{"formula": "gallium zinc oxide (amorphous, 2 Ga per 1 Zn)", "case": "Ga atom (bonded to 4 O; 3.14 Å from the defect) at an O vacancy holding one H (charge -1; as H on metal; the missing O was bonded to 2 Ga and 1 Zn; nearest metals Ga at 1.3 Å, Ga at 2.0 Å, Zn at 2.1 Å, Ga at 3.1 Å and Ga at 3.3 Å)", "xc": "HSE06 on r2SCAN geometries", "remark": "such values missed their lab check; a learned potential made the glass; metals trap two of the electrons, and in HSE06 such forms are almost never as stable as charge +1", "nuclear quadrupole coupling constant C_Q of ⁷¹Ga [MHz]": -8.6}
{"formula": "a layer of atomic F on the W(110) surface", "case": "5.3 F atoms/nm²", "xc": "BEEF-vdW on rescaled rev-vdW-DF2 geometries", "remark": "the same calculation in rev-vdW-DF2 missed its lab check on pure metals", "mean adsorption energy per F atom (F taken from gaseous HF minus ½ H2, negative if exothermic) [eV]": -1.23}
{"formula": "N-incorporated SiO2 on Si(110)", "case": "Si atom (bonded to 4 O at 1.60 to 1.63 Å; 2.4 Å into the amorphous SiO2 from the interface) in a stack", "xc": "r2SCAN ΔSCF on HSE06 geometries", "remark": "atoms' shifts narrowly missed their lab check; one small model of the interface; the frozen core made Si's shifts 12% too large in test molecules; includes this model's interface dipole", "silicon 2p binding energy minus its average over the interior of the Si layer [eV]": 3.59}
{"formula": "freestanding Hf0.5Zr0.5O2 membrane with (001) faces and 6 cation layers, derived from the polar oIII polymorph (Pca2_1)", "case": "alternating hafnium and zirconium planes, polar c axis, 4 H2O taken up for every 26 Å² of each face, faces designated by the polarization as cut", "xc": "r2SCAN+rVV10", "remark": "not checked against measurements; the film left that phase as it relaxed, and what it became depends on the search; some molecules are loosely bound and turn easily; sensitive to the arrangement of H; the k-mesh can miss a band edge", "IE (positive polar face) [eV]": 5.24, "ionization potential (IP) of the negative polar face [eV]": 5.23, "depth of the conduction band minimum below the vacuum level of the positive polar face [eV]": 1.06, "E_vac − E_CBM at the negative polar face [eV]": 1.06, "computed energy gap (counting any surface states) [eV]": 4.18}
{"formula": "antiparallel PtSe2 bilayer undergoing an interlayer translation from the AbC AcB to the AbC BaC registry", "case": "stacking sequence read from the bottom up, capital letters denote anions", "xc": "optB86b-vdW", "remark": "the same calculation in r2SCAN+rVV10 missed its lab check; sensitive to the choice of valence shells", "shear domain-wall width w from the Frenkel-Kontorova (FK) model [nm]": 2.71}
{"formula": "Sb + Pt system (two neutral atoms in free space)", "case": "lowest state found, E(AB) − E(A) − E(B)", "xc": "scalar-relativistic MP2", "remark": "not checked against measurements; lacks spin-orbit coupling, which matters here", "potential energy of interaction with the atoms 1.2 Å apart [eV]": 133.6, "potential energy of interaction with the atoms 1.3 Å apart [eV]": 84.72, "potential energy of interaction with the atoms 1.4 Å apart [eV]": 53.04, "potential energy of interaction with the atoms 1.5 Å apart [eV]": 31.99, "potential energy of interaction with the atoms 1.6 Å apart [eV]": 18.36, "potential energy of interaction with the atoms 1.8 Å apart [eV]": 3.947}
{"formula": "adsorbed Al(C2H5)F2 on Al-terminated Al3Ta(110)", "xc": "detailed balance with unit sticking on rev-vdW-DF2", "remark": "this method missed its lab check on binding energies", "desorption rate constant at 200 °C, log10(k/s⁻¹)": -4.3, "desorption rate constant at 300 °C, log10(k/s⁻¹)": -0.4, "desorption rate constant at 400 °C, log10(k/s⁻¹)": 2.3}
{"formula": "Pbcn-phase HfO2 with Al and Ta substituting 12.5% and 12.5% of the cations, respectively", "case": "σ = 0, single SQS configuration, Hf24Al4Ta4O64", "xc": "r2SCAN+rVV10", "remark": "not checked against measurements", "relative energy with respect to the ferroelectric Pca2_1 phase [meV per formula unit]": -11.9}